rhombohedral Nb3Mo3SnSi(10-11) surface (R3) / BEEF-vdW, on RPBE's structures / adsorption energy of H by BEEF-vdW -0.89 eV
orthorhombic W3B2(001) surface (Fddd), slab: large / BEEF-vdW, on RPBE's structures / adsorption energy of H by BEEF-vdW -0.43 eV / adsorption energy of OH by BEEF-vdW -0.447 eV / adsorption energy of H less that of OH by BEEF-vdW 0.02 eV
cubic iron disilicide(111) surface (Fm-3m) / BEEF-vdW, on RPBE's structures / adsorption energy of H by BEEF-vdW -0.41 eV / adsorption energy of CH3 by BEEF-vdW 0.25 eV / adsorption energy of H less that of CH3 by BEEF-vdW -0.67 eV
Bi2Se (P-3m1), (0001) surface / BEEF-vdW, on RPBE's structures / adsorption energy of H by BEEF-vdW 0.10 eV